Calculated properties

According to GGA-PBEsol, rhombohedral Cd3BeTeS3 (R3m, no. 160) (same cell size and shape as BeHg3TeS3) has a lowest optical phonon at the zone centre (negative if imaginary) of 46.37 cm⁻¹.

According to r²SCAN, trigonal CdAgLaSb2 (P3m1, no. 156) (+4.5% shear, axes [11-20] and [1-100]) has a lowest optical phonon at the zone centre (negative if imaginary) of 41.84 cm⁻¹.

Experiment gives CdSiP2 (I-42d) a thermal conductivity of 13.6 W/(m K) (chalcopyrite, single crystal). According to GGA-PBEsol, chalcopyrite cadmium silicon phosphide has a lowest optical phonon at the zone centre (negative if imaginary) of 63.93 cm⁻¹, a mean lattice thermal conductivity at 300 K of 12.51 W/(m K), a lattice thermal conductivity across the c axis at 300 K of 12.67 W/(m K) and a mean lattice thermal conductivity at 300 K with a single isotope of each element of 12.90 W/(m K).

According to r²SCAN, tetragonal SnZnLi2Te4 (I-42m, no. 121) has a lowest optical phonon at the zone centre (negative if imaginary) of 50.28 cm⁻¹, a mean lattice thermal conductivity at 300 K of 6.946 W/(m K), a lattice thermal conductivity across the c axis at 300 K of 8.347 W/(m K) and a mean lattice thermal conductivity at 300 K with a single isotope of each element of 7.196 W/(m K).

At the GGA-PBEsol level, rhombohedral Cu3K3P2 (R-3m, no. 166) (under 4 GPa) shows a lowest optical phonon at the zone centre (negative if imaginary) of 102.6 cm⁻¹.

According to GGA-PBEsol, rhombohedral Sn2InLiO6 (R3, no. 146) has a lowest optical phonon at the zone centre (negative if imaginary) of 142.7 cm⁻¹, a mean electronic relative permittivity of 4.619, a long-wavelength refractive index (mean over directions) of 2.149 and a birefringence (extraordinary less ordinary index) of -0.026.

At the HSE level, RuNi3Al4 (Im-3m) shows a lowest optical phonon at the zone centre (negative if imaginary) of 128.0 cm⁻¹.

According to GGA-PBEsol, orthorhombic Ru3WTa (Cmcm, no. 63) has a lowest optical phonon at the zone centre (negative if imaginary) of -87.64 cm⁻¹.

According to DFT-LDA, Sc2SbSe (P-6m2) has a lowest optical phonon at the zone centre (negative if imaginary) of 139.5 cm⁻¹.

According to rVV10, monoclinic Fe2PbI6 (C2/m, no. 12) has a lowest optical phonon at the zone centre (negative if imaginary) of 26.77 cm⁻¹.

At the PET-OMat-S (machine-learned potential) level, hexagonal RuTa2N (P-6m2, no. 187) shows a lowest optical phonon at the zone centre (negative if imaginary) of 82.65 cm⁻¹.

According to r²SCAN+D3(BJ), cubic gallium vanadate (GaVO4) (F-43m, no. 216) has a lowest optical phonon at the zone centre (negative if imaginary) of -67.50 cm⁻¹, a mean electronic relative permittivity of 2.602, a long-wavelength refractive index (mean over directions) of 1.613 and a birefringence (extraordinary less ordinary index) of 0.000.

At the r²SCAN level, rhombohedral Hg6MgSe6Te (R3m, no. 160) shows a lowest optical phonon at the zone centre (negative if imaginary) of 13.43 cm⁻¹, a mean lattice thermal conductivity at 300 K of 0.655 W/(m K), a lattice thermal conductivity across the c axis at 300 K of 0.696 W/(m K), a lattice thermal conductivity along the c axis at 300 K of 0.572 W/(m K) and a mean lattice thermal conductivity at 300 K with a single isotope of each element of 0.657 W/(m K).

According to GGA-PBEsol, orthorhombic FeV2 (Cmcm, no. 63) has a lowest optical phonon at the zone centre (negative if imaginary) of 167.1 cm⁻¹.

According to HSE, hexagonal aluminum diboride (AlB2) (P6/mmm, no. 191) (-1% axial strain in the [0001] direction) has a lowest optical phonon at the zone centre (negative if imaginary) of 312.7 cm⁻¹.

At the GGA-PBEsol level, LaAu2Zn2B (P4/mmm) shows a lowest optical phonon at the zone centre (negative if imaginary) of -68.75 cm⁻¹.